Computed values

According to DD-PBE0 on HSE06 geometries, Ge on Zr's site next to Ge on Zr's site in monoclinic ZrO2 (P21/c) (charge +1, spin 1/2, about Ci symmetry, nucleus: Zr with 7 O at 2.02 to 2.72 Å, 2.72 Å from the atom with the most spin, mean of 2 alike) (remark: the isotropic part lacks core polarization) has a Zr-91 spin-dipolar hyperfine constant A<sub>dip</sub> (A∥ = A<sub>iso</sub> + 2A_dip) of -0.22 MHz.